formula; symmetry; case; theory; theoretical band gap E_g [eV]
TlInSeCl6; I-4, #82; -0.8% axial strain in the [001] direction; r2SCAN meta-GGA; 2.29